Simulation summary

Task: estimate the r2SCAN+U result for CuFe3O6 [R3].
Answer: density 5.46 g/cm³ and energy above competing phases 21 meV/atom

Task: estimate the r2SCAN linear response, mean field result for RbMnFeS3 [C2221] (transition: Curie).
Answer: mean-field Curie temperature by linear response 1981 K